Simulation summary

Compound  System  Functional  Remark  Result
TiN(111) with a complete NH monolayer at the would-be N positions  O atom (bonded to Ti of the surface; accepting an H bond from O) of reacted H2O2 (split into O (on Ti) and H2O (with no bond to the surface)), coverage 1.08 per nm²  PBEsol ΔSCF on r2SCAN+rVV10 geometries  not checked against measurements; an idealized termination; other products may be lower  O 1s core-level shift relative to O bonded to H and O in gas-phase H$_2$O$_2$ (adsorbate-free surface's work function added) -8.95 eV
amorphous In-Zn oxide (In:Zn = 2:1)  O atom (bonded to 2 In and 2 Zn; 3.97 Å from the defect) at interstitial H (charge +1; as a hydroxyl; nearest metals Zn at 2.4 Å, In at 2.5 Å, In at 2.6 Å, In at 2.7 Å and Zn at 2.8 Å)  DFT-r2SCAN  not checked against measurements; a learned potential made the glass; without the cell's charged background, about 0.2 eV higher per unit of positive charge; with the core hole its sign may differ  O 1s binding energy shift without final-state effects, relative to the O average in the defect-free film -0.18 eV; O 1s BE shift (initial state only, same atom, defective minus pristine) 0.06 eV
hydroxylated rutile-phase SnO$_2$(110) bearing 4.7 terminal and 4.7 bridging OH groups per nm²  reaction O-H* + Ga(NMe2)3 → O-Ga(NMe2)2* + HNMe2 (first ligand exchange), 1.29 nm² cell  RPBE//r2SCAN+rVV10  not checked against measurements; sensitive to the slab's thickness  reaction energy from separated reactants to separated products 0.06 eV; reaction energy from separated reactants to adsorbed products, before desorption -0.71 eV; energy of desorption of the gaseous product 0.76 eV
Si-Ge bond breaking by HF(aq) in SiGe modeled as a SiF$_3$-Ge(SiH$_3$)$_3$ cluster  3 further explicit waters, etchant at 1 mol/L, associative path  PBE0-D3(BJ)/SMD//B3LYP-D4  this method missed its lab check; the change with temperature is unreliable; B3LYP-D4 and ωB97M-V disagree, so the saddle may be misplaced; ωB97M-V's barriers for Ge and SiGe are far above those from measured etch rates  log10(k$_{Eyring}$/s⁻¹) per bond at 80 °C with 1 mol/L etchant 1.8